Calculated properties

[r²SCAN+rVV10] Ge(111) terminated with one F per outermost Ge atom, etch step (*Ge)3GeF + H2O(g) → (*Ge)2GeF(OH) + *GeH (H2O breaking the Ge-Ge back bond), 1.25 nm² cell: length of the new Ge-O bond in the product = 1.77 Å, length of the new Ge-H bond in the product = 1.54 Å